First-principles data

| crystal | symmetry | system | functional | remark | result |
|---|---|---|---|---|---|
| tetragonal Ta2NbC2Si | I4mm | - | HSE06 hybrid DFT | - | calculated band-gap energy 0.00 eV |
| KBa2BiO | P4/mmm | - | mTASK | - | effective mass of electrons 0.23 m₀ |
| Pb3ZnSe2Te2 | R-3m | - | GFN1-xTB (tight binding) | - | Hill shear modulus 13.15 GPa; Hill-averaged Young's modulus 37.24 GPa; elastic tensor component C11 83.82 GPa; elastic tensor component C12 66.36 GPa; elastic tensor component C13 64.69 GPa; elastic tensor component C33 108.5 GPa |
| hexagonal TaAl | P-6m2 | - | HSE06 hybrid DFT | - | volume per atom 17.1 Å³ per atom |
| tetragonal ordered Mg0.2Zn0.8O | I4/mmm | - | r2SCAN meta-GGA | - | volume per atom 9.7 Å³ per atom |
| trigonal NaInSe2 | P-3m1 | - | PBEsol+SOC | - | calculated lowest direct band-gap energy E_dir 0.981 eV |
| WTiMoS6 | P3m1 | - | rVV10 | - | elastic tensor component C33 52.67 GPa; elastic tensor component C44 12.27 GPa; polycrystalline Poisson's ratio ν (Hill average) 0.260 |
| tetragonal TiPt2Ag | I4/mmm | - | PET-OMat-S (machine-learned potential) | - | volume per atom 15.7 Å³ per atom |
| orthorhombic Cr2InGaO8 | Imm2 | - | HSE06 hybrid DFT | - | volume per atom 10.3 Å³ per atom |
| Ga2PN | P4/mmm | -2.4% biaxial strain in the (001) plane | LAK | - | DOS near EF (about ±0.2 eV) 0.321 states/eV per atom; mean carrier speed at the Fermi energy 5.541 10⁵ m/s; E_strained − E_unstrained 15.14 meV atom⁻¹; average of the two in-plane principal stresses (tension taken as positive) -7.237 GPa |
| triclinic Ag2HgBr2I2 | P1 | +0.75% biaxial strain in the (010) plane | AM05 | - | E_strained − E_unstrained 0.174 meV atom⁻¹; average of the two in-plane principal stresses (tension taken as positive) 0.106 GPa |
| trigonal In4N2PSb | P3m1 | -1% biaxial strain in the (0001) plane | CHGNet 0.3.0 (machine-learned potential) | doubtful: it relaxed to a cell whose proportions differ from the given one's by over 8%; without LO-TO splitting | ω_max(Γ) 401 cm-1 |
| orthorhombic YScN2 | Pmmn | +1.5% biaxial strain in the (001) plane, other dimensions held | HSE06 hybrid DFT | - | calculated lowest direct band-gap energy E_dir 1.016 eV |
| orthorhombic BaReN3 | Cmcm | - | SevenNet-l3i5 (machine-learned potential) | without LO-TO splitting | ω_max(Γ) 1032 cm-1 |
| tetragonal SnZnO2 | I41/amd | - | DFT (PBEsol) | - | E_f -1.05 eV/atom |
| tetragonal BeS | P42/mnm | - | r2SCAN meta-GGA | - | volume per atom 15.1 Å³ per atom |
| Mg7ZnO8 | R-3m | - | DFT (PBEsol) | - | lowest zone-centre optic mode frequency (negative when imaginary) 83.47 cm-1; orientation-averaged phonon thermal conductivity at 300 K 16.32 W/(m·K); lattice thermal conductivity perpendicular to the c axis at 300 K 19.52 W/(m·K); c-axis component of the lattice thermal conductivity tensor at 300 K 9.916 W/(m·K); mean phonon thermal conductivity κph at 300 K, excluding phonon-isotope scattering 17.34 W/(m·K) |
| tetragonal SnTiGe2Te2 | P4mm | +1.2% uniaxial strain along [001] | DFT-LDA | - | calculated band-gap energy 0.00 eV |
| NbRu2Al | Fm-3m | +1.5% biaxial strain in the (001) plane, other dimensions held | HSE06 hybrid DFT | without LO-TO splitting | ω_max(Γ) 302 cm-1 |
| cubic InS | F-43m | - | rev-vdW-DF2 | - | DOS near EF (about ±0.2 eV) 0.591 states/eV per atom; mean carrier speed at the Fermi energy 4.572 10⁵ m/s; relative total energy (R-3m phase taken as zero) 274.4 meV atom⁻¹ |
| orthorhombic CaLaSi2 | Amm2 | - | BLYP | - | volume per atom 25.9 Å³ per atom |
| tetragonal ScPSe | I4/mmm | - | SOGGA11 | - | volume per atom 18.2 Å³ per atom |
| rhombohedral HgZn4STe4 | R3m | +0.5% uniaxial strain along [1-100] | PET-MAD-S 1.6 (machine-learned potential) | - | E_strained − E_unstrained 0.146 meV atom⁻¹; uniaxial tensile stress (negative in compression) 0.318 GPa |
| trigonal HfSn2O6 | P-31m | on the lattice of HfPt2O6 | AM05+U | - | calculated band-gap energy 3.46 eV |
| cubic PdC2 | Pa-3 | - | PBEsol+DMFT | - | maximum long-time d-shell magnetic moment in the paramagnetic phase 0.000 μB; largest unscreened (instantaneous) d-shell local moment 0.949 μB; m*/m_band 1.015 |
| tetragonal B3N2P | I-4m2 | at 5 GPa | PET-OMat-S (machine-learned potential) | - | volume per atom 7.5 Å³ per atom |
| rhombohedral Ga2Al3As2Sb3 | R3m | at 1.5 GPa | DFT (PBEsol) | without LO-TO splitting | ω_max(Γ) 346 cm-1 |
| tetragonal La4Pd2Zn2BC | I4/mmm | - | TM | - | E_f -0.21 eV/atom |
| Ga4TeSe5 | P1 | - | PET-OMat-S (machine-learned potential) | - | vt (polycrystal) 1.963 km/s; elastic-constant Debye temperature TD 214.8 K |
| monoclinic Cu2SnSTeSe | P21 | - | vdW-DF-cx | doubtful: it includes the strain energy of another functional's geometry | E_f -0.21 eV/atom |
| tetragonal NbVIr2 | P4/mmm | - | RPA@r²SCAN | - | E_f -0.57 eV/atom |
| tetragonal MgAu5As | P4/mmm | - | MN15-L | doubtful | DOS near EF (about ±0.2 eV) 0.297 states/eV per atom |